| Crystal | Symmetry | Functional | Bulk modulus [GPa] | observed |
|---|---|---|---|---|
| rock-salt SiC | Fm-3m | MACE-MPA-0 (machine-learned potential) | 201 | SiC (phase not stated): bulk modulus 226.5 GPa (ceramic, hot-pressed with AlN sintering aid, ultrasonic) |
| LiNbO3-type LiTaO<sub>3</sub> | - | DFT (PBEsol) | 128 | bulk modulus 126.36 GPa (trigonal, 298 K, Hill average of measured adiabatic single-crystal elastic constants) |
| L10 PdNi | P4/mmm | MACE-MPA-0 (machine-learned potential) | 175 | - |
| zinc-blende InP | F-43m | DFT (PBE) | 60 | bulk modulus 71 GPa (cubic) |
| monoclinic Cd2 Hg2 S1 Se3 | Pm | Stillinger-Weber (force field) | 55 | - |
| Hf3TaWC5 | Imm2 | PET-MAD-S 1.6 (machine-learned potential) | 255 | - |
| monoclinic Al1 As4 Ga2 In2 Sb1 | Cm | PET-OMAD-S (machine-learned potential) | 56 | - |
| tetragonal Al1 In1 P2 | P-4m2 | WC | 75 | - |
| HfGe2Si3N8 | Cm | PET-MAD-S 1.6 (machine-learned potential) | 253 | - |
| trigonal Co1 Ni1 Si6 Ti1 | P3m1 | MACE-MPA-0 (machine-learned potential) | 135 | - |
| trigonal Al3 Rh2 Ru1 | P-3m1 | DFT (PBE) | 201 | - |
| cubic Ge1 Hf4 O16 Si3 | P-43m | MACE-MPA-0+D3(BJ) (machine-learned potential) | 105 | - |
| Ga5N2P2As | R3m | PET-OMAD-S (machine-learned potential) | 96 | - |
| Co4GeSi3 | Pm | PET-OMat-S (machine-learned potential) | 175 | - |
| cubic Ge4 Si1 Sn3 | P-43m | DFT (PBEsol) | 58 | - |
| monoclinic Co1 Ge2 Mn1 | C2/m | MACE-MPA-0 (machine-learned potential) | 94 | - |
| tetragonal Cl2 Li1 Na1 | P4/mmm | DFT (PBEsol) | 31 | - |
| trigonal As2 Ca1 V2 | P-3m1 | DFT (PBE) | 84 | - |
| Zr2O2TeS | P21 | DFT (r2SCAN) | 122 | - |
| tetragonal Co1 Fe1 Mn1 | I4mm | MACE-MPA-0 (machine-learned potential) | 94 | - |
| orthorhombic Cd1 Mg3 S2 Se1 Te1 | Pmm2 | DFT (PBEsol) | 50 | - |
| Hf3Fe3PbGe2 | P-62m | SevenNet-0 (machine-learned potential) | 103 | - |
| monoclinic Hf3 N4 O6 Zr3 | Cm | MACE-MPA-0 (machine-learned potential) | 174 | - |
| cubic Ag4 La3 Li1 | Im-3m | PET-OMAD-S (machine-learned potential) | 50 | - |